Computed values

formula, symmetry, theory, computed least direct gap [eV]
Ca2BiO2(AsO4), #36, hybrid DFT (HSE06), 4.58
monetite (dicalcium phosphate), #1, hybrid DFT (HSE06), 7.38